DFT results

We ran HSE06 on LiBiP4O12 in C2/c and found that its calculated bandgap energy is 6.86 eV.
We ran r2SCAN on HfNiAl in P-62m and found that its calculated bandgap energy is 0.00 eV.
When Th3Ni3Sb4 in I-43d is calculated with HSE06+D3, the calculated bandgap energy is 0.98 eV.
When InAsS in P2_1/m is calculated with HSE06, the calculated bandgap energy is 0.00 eV.